Calculated properties

* amorphous InGaZnO4 cooled from the melt at 270 K/ps, O atom (bonded to 3 In and 1 Zn at 1.98 to 2.35 Å), defect-free, melt-quenched sample 2: r2SCAN with semicore states (remark: such values missed their lab check; a learned potential made the glass) quadrupole coupling C_Q of ¹⁷O 2.77 MHz
* α-cristobalite SiO2(101) surface with 4.9 single silanol groups per nm², band of the Si-O stretch of OH bonded to Si (mixed with the bend of OH bonded to Si; motion of the slab's own bonds; one mode per cell) at the reacting site before the step Hf-O-H* + SiH3(NiPr2) → Hf-O-SiH3* + HNiPr2 (earlier: HfCl4 binds at O-H and loses Cl as HCl, then H2O replaces the grafted group's Cl with OH, releasing HCl (three times)), 1.6 nm² supercell: DFT-PBEsol mean length of the stretching bonds 1.621 Å